Ti (P63/mmc), interstitial S, under 1 bar of S2, if no compound forms by r²SCAN+rVV10 on rescaled r²SCAN geometries (remark: not checked against measurements; beyond the dilute limit, so only a formal value) => base-10 logarithm of the solid solubility of sulfur at 100 °C in atoms per matrix atom 32.6, base-10 logarithm of the solid solubility of sulfur at 400 °C in atoms per matrix atom 15.7, base-10 logarithm of the solid solubility of sulfur at 800 °C in atoms per matrix atom 8.0
the reaction AlH(CH3)2* → Al(CH3)2* + H* on Al-terminated NiAl(100) by rev-vdW-DF2 => Al–H distance in the transition state, breaking bond 3.35 angstrom, absolute value of the transition-state imaginary frequency, frozen slab 370 cm-1, ZPE difference between transition state and initial state -0.07 eV
Al(N(CH3)3)(ads) → Al(ads) + N(CH3)3(ads) on Pt(111) by RPBE//rev-vdW-DF2 (remark: this method puts whole depositions too far uphill) => ΔEr (each adsorbed species calculated separately) 1.21 eV
rutile titanium dioxide (P42/mnm), substitutional Pt on the Ti site (Pt_Ti), net spin moment: 0 μB for charge 0, 1 μB for charge -1 by DFT-HSE06 (remark: depends on the cell's size; from an extrapolated curve; such barriers missed their lab check, and real ones can be far lower) => classical electron capture barrier at charge 0 from the configuration coordinate diagram 0.00 eV, non-radiative electron-capture barrier by Marcus theory, starting from charge state 0 0.01 eV
an extra Cl atom in amorphous Al60Ti40, in one cell, at the most stable site, with nearby atoms Ti 2.31, Ti 2.36, Ti 2.40, Ti 2.43, Al 2.57 Å away, without zero-point energy by PBEsol on rescaled r²SCAN geometries (remark: not checked against measurements; the glass itself settled at a site, which makes this unsure; a most stable site has a host atom moved to another place, and a lower one may have been missed; a learned potential made the glass) => incorporation energy per atom at the most stable site (Cl2 gas reference) -1.13 eV
(2×2) adatom and rest-atom reconstruction of bare Si(111), surface Si atom (bonded to 3 Si, and to N of the adsorbate; 1.1 Å below the adsorbate-free surface's top heavy atom) beside intact adsorbed pyridine, 0.65 nm⁻² coverage by PBEsol ΔSCF on r²SCAN+rVV10 geometries (remark: the real surface's full reconstruction is left out) => binding energy Eb of the silicon 2p3/2 level with respect to the vacuum level of the surface without adsorbates (calibrated to one measured line) 104.89 eV, Si 2p3/2 CLS relative to the substrate component 0.66 eV
near-interface V_O, monoclinic HfO2(001) on amorphous SiO2, 0.6 Å into the amorphous SiO2 from interface 2, total charge +1, reaction: H in the O vacancy → the vacancy + H on a nearby anion by HISS (remark: one path at one site in one model; the products have a lower arrangement; not checked against measurements) => barrier height for the reverse reaction 0.05 eV, energy of the final state relative to the initial state 2.76 eV
Hf/TiC(100) (single adatom, bare surface) by r²SCAN+rVV10 (remark: this method missed its lab check on metal adatoms) => ΔE_ads from the free atom (negative = exothermic) -4.806 eV
[CuBr(H2O)4]⁺ + Br⁻ ⇌ [CuBr2(H2O)3] + H2O in water by PBE0-D3(BJ)/SMD//B3LYP-D4 with no outer waters (remark: the same calculation in ωB97M-V/SMD missed its lab check; the method's mean absolute error on like measurements is 10.0 log units) => log stability constant (log₁₀ K) at 25 °C 7.1
ZrSi2 (zirconium disilicide) (Cmcm), Rh dissolved, rich limits from the elemental reference phases or the onset of spontaneous vacancy formation, neglecting secondary compound phases by optB86b-vdW on r²SCAN geometries (remark: the same calculation in r2SCAN missed its lab check) => equilibrium activation energy for diffusion by the Si vacancy mechanism, relative to its most stable site (Zr-rich limit) 1.63 eV, Si-rich equilibrium activation enthalpy of diffusion via V_Si, with its most stable site as the zero of energy 3.34 eV
GaP (gallium phosphide) (F-43m), struck Ga lattice atom, primary knock-on atom with 4 bonds to P, initial kinetic energy 11.9 eV, directed along [0.34 0.92 -1], 49° from head-on with a bonded neighbor, aimed 1.0 Å wide of the Ga atom 3.7 Å ahead, one 144-atom simulation at 0 K by r²SCAN molecular dynamics => number of Ga lattice sites left unoccupied 1, number of P lattice sites left unoccupied 0.00, final N_int + N_off-site + N_antisite 1, number of atoms relocated to another lattice site of their own species 0.00, final PKA distance d_final from its starting site 4.6 angstrom
adsorbate-free cubic-phase TaN(100) with structural distortion, surface Ta atom (bonded to H and 4 N, and to Si of the adsorbate; 0.5 Å below the adsorbate-free surface's top heavy atom; one of 2 alike) beside reacted SiH3 (split into SiH (on N and Ta) and 2 × H (on Ta)), 0.65 nm⁻² coverage by r²SCAN ΔSCF on r²SCAN+rVV10 geometries (remark: its lab check passed, but had no case like this; the thin slab distorts; the surface is metastable, as it has a lower form; the slab is probably too thin, so it may be 0.4 eV off; other products may be lower) => Ta 4f7/2 CLS relative to the substrate component -0.94 eV, ΔBE_initial(Ta 4f7/2) vs. substrate peak -1.19 eV, core-hole screening contribution to the Ta 4f7/2 BE shift relative to the substrate signal 0.25 eV
the reaction SiFI* → SiI* + F* on Si/Ti-terminated Ti5Si3(0001) by RPBE//rev-vdW-DF2 (remark: not checked against measurements; the program warned about an electronic state) => ΔEr (each adsorbed species calculated separately) -0.59 eV
amorphous In-Zn-O with In:Zn = 2:1, Zn atom (bonded to 5 O at 2.02 to 2.10 Å), undefected host, quenched structure no. 3 by HSE06 on r²SCAN geometries (remark: such values missed their lab check; a learned potential made the glass) => zinc-67 quadrupolar coupling C_Q 20.8 MHz
elementary step MoO2I2* → MoO2I* + I* on CH3-covered Mo(321) with 7.2 preadsorbed CH3 per nm², A = 1.11 nm² by harmonic transition-state theory on rev-vdW-DF2 (remark: this method missed its lab check on clean surfaces' barriers; the layer rearranges into a higher form than its reference, and a lower one may exist; the search may have missed a lower arrangement of the layer; no saddle, and the path may rise further; may be too fast, as any rise to the separated fragments isn't counted) => 200 °C forward rate constant, log10(k/s⁻¹) 5.1, 300 °C forward rate constant, log10(k/s⁻¹) 6.3, 400 °C forward rate constant, log10(k/s⁻¹) 7.2, log10(sr) at 300 °C, with sr the reactive sticking coefficient without blocking by the layer 0.0
bixbyite In2O3 (Ia-3), Au on In's site, charge +1, spin 1/2, on the In site with 6 O at a mean 2.18 Å, about Ci symmetry, nucleus: In with 6 O at 2.11 to 2.23 Å, 3.84 Å from the atom with the most spin, mean of 2 alike by r²SCAN on HSE06 geometries (remark: this charge is never the stable one; the isotropic part lacks core polarization) => A_iso(¹¹⁵In) -4.45 MHz, ¹¹⁵In dipolar hyperfine coupling T (A∥ = A_iso + 2T) 0.58 MHz
isolated Os adatom on Cu(100) by RPBE (remark: the same calculation in r2SCAN+rVV10 missed its lab check on metal adatoms) => ΔE_ads from the free atom (negative = exothermic) -3.728 eV
amorphous Ga-Zn oxide (Ga:Zn = 2:1), O atom (bonded to 3 Ga; to 2 Ga and 1 Zn without the defect; 2.02 Å from the defect) at an O vacancy holding one H (charge +1; as H on metal; the missing O was bonded to 2 Ga and 1 Zn; nearest metals Ga at 1.6 Å, Zn at 1.9 Å, Ga at 2.1 Å, Zn at 3.4 Å and Zn at 3.7 Å) by DFT-r2SCAN (remark: such values missed their lab check; a learned potential made the glass) => ¹⁷O quadrupole coupling constant (C_Q) 5.29 MHz, EFG tensor asymmetry 0.19
the aqueous cleavage of the Ga-N bond of GaF2(H2O)-NHGa(OH)2(H2O) (a cluster model of GaN) by water, 3 further explicit waters, in pure water, hydrolysis by ωB97M-V/SMD//B3LYP-D4 (remark: this method missed its lab check; includes the metal's uptake of water; the metal may hold too few waters; forms with a further bridge, which can be much lower, were left out) => G(reactant complex) − G(separated reactants) at 25 °C -8.2 kJ mol⁻¹, Gibbs energy of activation Δ‡G from separated reactants (gallium–nitrogen bond cleavage, T = 25 °C) 48.3 kJ mol⁻¹, G_rel of the product complex (25 °C, reference: infinitely separated reactants) -19.9 kJ mol⁻¹
Nb2N (P-31m), interstitial C, another low site, C takes a site of N and pushes that atom out, C next to 6 Nb and 1 N, host N displaced off the lattice sites, 0.14 Å from the nearest ideal N site by r²SCAN+rVV10 on rescaled r²SCAN geometries (remark: not checked against measurements; the lowest interstitial has a host atom off its site, which may take a high barrier to reach) => energy relative to r2SCAN's most stable site (C next to 6 Nb, host N displaced off the lattice sites), without zero-point energy 0.05 eV
amorphous Ga-Zn-O with Ga:Zn = 5:1, Ga atom (bonded to 5 O; to 4 O without the defect; 3.37 Å from the defect) at an O vacancy (charge +2; the missing O was bonded to 3 Ga; nearest metals Ga at 2.6 Å, Ga at 2.7 Å, Ga at 2.8 Å, Ga at 3.0 Å and Ga at 3.4 Å) by LAK on r²SCAN geometries (remark: such values missed their lab check; a learned potential made the glass) => ⁷¹Ga quadrupolar coupling constant C_Q -16.1 MHz
AlTiN2 (I41/amd), He bound to the Al vacancy, He (neighbours: 6 N, 4 Al), Ti-on-Al antisite by PBEsol on rescaled r²SCAN geometries (remark: not checked against measurements; the lone vacancy reconstructs, with one Ti atom moved from its own site to a site of Al) => interstitial He–vacancy binding energy without zero-point correction (positive = attractive) 3.90 eV, He–vacancy binding energy (relative to interstitial He, positive for attraction, with r2SCAN ZPE correction) 3.96 eV
clean Al(111), surface Al atom (bonded to 8 Al, and to C of the adsorbate; 0.1 Å below the adsorbate-free surface's top heavy atom; one of 3 alike) beside reacted hexafluorobutadiene (split into 2 × F (on Al) and C4F4 (on Al)), 0.91 nm⁻² coverage by r²SCAN+rVV10 (remark: other products may be lower) => shortest Al–Al bond length 2.69 angstrom, largest bond length d(Al–Al) 2.93 angstrom, Al–C(ads) bond length 1.98 angstrom
monoclinic gallium(III) oxide, Be–Fe defect pair (Be_Ga–Fe_Ga), energetically preferred configuration in each charge state by DFT-HSE06 (remark: the supercell may bias an open shell's anisotropy; not checked against measurements) => hydrostatic strain-induced shift in formation energy for charge state q = 0 at ΔV/V = -1.5% -111 meV, hydrostatic strain-induced shift in formation energy for charge state q = 0 at ΔV/V = +1.5% 100 meV, E_form(ε_biax = -2%) − E_form(ε_biax = 0), (001) plane, q = 0 -396 meV, E_form(ε_biax = +2%) − E_form(ε_biax = 0), (001) plane, q = 0 367 meV, change in defect formation energy at -1% strain under uniaxial stress along [100], charge state 0 -30 meV, change in defect formation energy at +1% strain under uniaxial stress along [100], charge state 0 23 meV
deprotonation of [Ag(CH2N5)(H2O)] to [Ag(CH2N5)(OH)]⁻ and H⁺ in aqueous solution, ligand, in any protonation state: 5-aminotetrazolate by ωB97M-V/SMD//B3LYP-D4 with 12 explicit outer waters plus a DLPNO-CCSD(T) correction found without them (remark: the same calculation in ωB97M-V/SMD missed its lab check; the method's mean absolute error on like measurements is 1.9 log units) => −log₁₀ Ka (T = 25 °C) 9.4
the reaction Ir(MeCp)(cod)* → Ir(cyclo[C(CH2)CHCHCHCH])(cod)* + H* on Ir(211) precovered with 7.7 CO per nm², 1.82 nm² cell, cod: 1,5-cyclooctadiene by r²SCAN+rVV10//rev-vdW-DF2 (remark: the same calculation in rev-vdW-DF2 missed its lab check on clean surfaces' barriers; it binds differently on the clean surface) => coverage-induced shift of the transition-state energy from its clean-surface value, both relative to the gas phase 3.34 eV
gaseous PdCp(allyl), name: (allyl)(cyclopentadienyl)palladium by binary-encounter-Bethe (BEB) theory on G0W0 levels//ωB97X-D3(BJ) (remark: not checked against measurements) => total electron-impact ionization cross section at 8 eV 0.192 Å², total electron-impact ionization cross section at 10 eV 1.26 Å², total electron-impact ionization cross section at 12 eV 2.89 Å², total electron-impact ionization cross section at 15 eV 6.16 Å², total electron-impact ionization cross section at 20 eV 12.0 Å², total electron-impact ionization cross section at 30 eV 20.2 Å²
rutile-type TiO2 with 1 C substituted for Ti per 16 formula units, stress-free, space group Cm, the ideal rutile cell's axes a ≤ b by DFT-PBEsol (remark: the same calculation in PBEsol on the r2SCAN+rVV10 structure missed its lab check) => ion-clamped dielectric constant in the a direction 6.57, ε∞ along b 6.66, high-frequency dielectric constant along c 7.85
amorphous InGaZnO4 (cooled at 270 K/ps), O atom (bonded to 1 In, 1 Ga and 1 Zn; to 2 In, 1 Ga and 1 Zn without the defect; 3.02 Å from the defect) at an O vacancy with one H 4.6 Å away (charge +1; as H on metal; the missing O was bonded to 1 In and 3 Zn; the metals nearest to the vacant site are Zn at 1.9 Å, Zn at 2.3 Å, In at 2.6 Å, Zn at 2.9 Å and Ga at 3.2 Å) by DFT-r2SCAN (remark: such values missed their lab check; a learned potential made the glass; includes a lasting rearrangement of the glass) => ¹⁷O quadrupole coupling constant (C_Q) 2.93 MHz, EFG tensor asymmetry 0.61
a-In–Ga–Zn–O with cation ratio In:Ga:Zn = 5:1:6, Zn atom (neighbours O at 1.90, 1.95, 1.99 and 2.09 Å; nearest metal Zn at 2.89 Å; 2.65 Å from the defect) at interstitial H (charge +1; as a hydroxyl; nearest metals Zn at 2.5 Å, Zn at 2.5 Å, Zn at 2.5 Å, Zn at 2.6 Å and Zn at 2.8 Å) by LAK ΔSCF on r²SCAN geometries (remark: not checked against measurements; a learned potential made the glass; includes a lasting rearrangement of the glass; without the cell's charged background, about 0.2 eV higher per unit of positive charge) => Zn 2p chemical shift in binding energy, referenced to the average of all Zn sites in the defect-free film 0.00 eV
amorphous In-Zn-O with In:Zn = 1:3, Zn atom (neighbours O at 1.90, 2.01 and 2.05 Å; H at 1.62 Å; nearest metal Zn at 2.97 Å; 1.62 Å from the defect) at an O vacancy holding one H (charge -1; as H on metal; the missing O was bonded to 2 In and 1 Zn; nearest metals Zn at 1.9 Å, In at 2.1 Å, In at 2.2 Å, Zn at 2.6 Å and Zn at 2.9 Å) by HSE06 on r²SCAN geometries (remark: such values missed their lab check; a learned potential made the glass; it may ionize in a larger cell; metals trap two of the electrons, and in HSE06 such forms are almost never as stable as charge +1) => zinc-67 quadrupolar coupling C_Q -25.1 MHz, EFG tensor asymmetry 0.15
pristine AlN(10-10), ordered monolayer of the thiol C6H6S (R-SH → RS* + H*, R = phenyl, H* on a surface anion), 2.59 molecules/nm², 2 per cell by rev-vdW-DF2 (remark: not checked against measurements) => ΔE_rxn per molecule (vs uncoated surface + gas, negative if favourable) -3.49 eV, area-normalised energy of reaction between the uncoated substrate and the vapour (negative when exothermic) -9.1 eV/nm²